First-principles data

At the HSE06 hybrid DFT level, the gallium–carbon complex (Ga$_{Si}$–C$_{O}$) in alpha-quartz SiO$_2$ (charge 0, spin 1/2, about C1 symmetry, nucleus: O with 2 Si at 1.61 Å, 2.8 Å from the atom with the most spin) shows a net p spin on the atom (in its PAW sphere) of 0.010 electrons. According to HSE06 hybrid DFT, an iron-on-hafnium substitution in monoclinic HfO$_2$ [P2$_1$/c] (charge 0, spin 2, about C1 symmetry, nucleus: O with 1 Fe at 1.82 Å and 2 Hf at 2.13 to 2.17 Å, 1.82 Å from the atom with the most spin) (remark: the ground state is unsure) has a net p spin on the atom (in its PAW sphere) of 0.031 electrons.